DFT results

| crystal | functional | remark | result |
|---|---|---|---|
| Sc3CoC4/diamond (001) Schottky contact | r2SCAN with HSE06 band edges | this method failed its lab check | n-type barrier height 3.90 eV; p-type barrier height 1.39 eV |
| Ag (100)/monolayer ZrNCl | r2SCAN+rVV10 with HSE06 band edges | this method failed a lab check: a barrier's change between two contacts, against spectra | n-type barrier height 0.117 eV; p-type barrier height 2.764 eV |
| Pm-3m TmAu (111) contact on R-3m Ba3As2O8 (0001) | r2SCAN+rVV10 with HSE06 band edges | this method failed a lab check: a barrier's change between two metals on one substrate; 4f levels left out | n-type barrier height 0.54 eV; p-type barrier height 5.73 eV |
| monolayer α-In2Se3 (tetrahedral In down) on TiN(110) | r2SCAN+rVV10 with HSE06 band edges | the sheet didn't stay whole; this method failed a lab check: a barrier's change between two contacts, against spectra | n-type barrier height 0.055 eV; p-type barrier height 1.483 eV |
| P4_2/mnm MoO2 (101) contact on C2/c Nb2O5 (100) | r2SCAN+rVV10 with HSE06 band edges | this method failed a lab check: a barrier's change between two metals on one substrate | n-type barrier height 0.69 eV; p-type barrier height 3.42 eV |
| Pm-3m AuZn (110) contact on P-43m Cu3TaSe4 (110) | r2SCAN+rVV10 with HSE06 band edges | this method failed a lab check: a barrier's change between two metals on one substrate | n-type barrier height 1.20 eV; p-type barrier height 1.19 eV |
| P4/mmm Sr2Nb5O9 (001) contact on I-42d ZnSnP2 (100) | r2SCAN+rVV10 with HSE06 band edges | this method failed a lab check: a barrier's change between two metals on one substrate | n-type barrier height 0.92 eV; p-type barrier height 0.79 eV |
| Pbcn W2C (101) contact on C2/m CuNbO3 (110) | r2SCAN+rVV10 with HSE06 band edges | this method failed a lab check: a barrier's change between two metals on one substrate | n-type barrier height 0.79 eV; p-type barrier height 1.45 eV |
| PtSn4/4H-SiC (0001) Schottky contact | r2SCAN with HSE06 band edges | this method failed its lab check | n-type barrier height 1.27 eV; p-type barrier height 1.87 eV |
| P6/mmm YSi2 (11-20) contact on Ibam Ba2ZnAs2 (010) | r2SCAN+rVV10 with HSE06 band edges | this method failed a lab check: a barrier's change between two metals on one substrate | n-type barrier height 0.47 eV; p-type barrier height 0.65 eV |
| P-6m2 WN (10-12) contact on Pm-3m SrTiO3 (100) | r2SCAN+rVV10 with HSE06 band edges | this method failed a lab check: a barrier's change between two metals on one substrate | n-type barrier height 0.36 eV; p-type barrier height 2.97 eV |
| Mo (110)/YOF (0001) (rhombohedral oxyfluoride structure) interface | r2SCAN+rVV10 with HSE06 band edges | - | n-type barrier height 2.67 eV |
| amorphous Al0.8Si0.2O1.6 on SiGe | r2SCAN with hybrid band edges | a learned potential made the glass; this method failed its lab check | electron injection barrier 2.455 eV; hole injection barrier 4.197 eV |
| P6_3/mmc Zr (0001) contact on Pm-3m Ca3BiN (110) | r2SCAN+rVV10 with HSE06 band edges | this method failed a lab check: a barrier's change between two metals on one substrate | n-type barrier height 0.15 eV |
| VSi2 on 3C-SiC(001) | r2SCAN with HSE06 band edges | this method failed its lab check | n-type barrier height 0.22 eV; p-type barrier height 2.00 eV |
| P2_13 CoSi (100) contact on Pm-3m Ca3PN (100) | r2SCAN+rVV10 with HSE06 band edges | this method failed a lab check: a barrier's change between two metals on one substrate | n-type barrier height 1.22 eV; p-type barrier height 0.40 eV |